First-principles data

Hf6In2N (Fm-3m)
functional: HSE12s
electronic DOS in a window of about ±0.4 eV centered on the Fermi energy: 0.654 states/eV per atom